Computed values

Q: What does RPBE give for CeO2 [Fm-3m] (fluorite-type structure, in tension along [111], other stresses relaxed)?
A: The true stress σ at a tensile strain of 1% is 1.06 GPa, the true stress σ at a tensile strain of 2.5% is 2.50 GPa, the true stress σ at a tensile strain of 5% is 4.50 GPa, the true stress σ at a tensile strain of 7.5% is 5.78 GPa, the true stress σ at a tensile strain of 10% is 6.57 GPa and the true stress σ at a tensile strain of 12.5% is 6.84 GPa.